Computed values

According to LDA, the (010) surface plane of NaHgSe (space group C2/m, no. 12) (13.4 Å thick film) has an ionization potential of 5.15 eV.